Computed values

According to r2SCAN+D3(BJ), YAlCl6 (space group C2) has a formation energy of -2.24 eV atom⁻¹.

According to HISS+SOC, ordered Cd0.5Zn0.5S0.75Te0.25 (space group R3m) (under biaxial strain of -1% in the (0001) plane) has a calculated smallest direct gap of 0.444 eV, an elastic strain energy of 1.721 meV atom⁻¹ and an average in-plane stress (tensile positive) of -1.154 GPa.